Calculated properties

Fr₂RbScF₆ [No. 225] / HSE06 hybrid DFT / theoretical min. direct gap: 8.41 eV / theoretical E_gap with SO coupling: 8.20 eV / theoretical minimum direct band gap with spin-orbit coupling: 8.20 eV
Li₃CaVN₃ [No. 148] / HSE06 hybrid DFT / theoretical min. direct gap: 3.66 eV / theoretical E_gap with SO coupling: 3.64 eV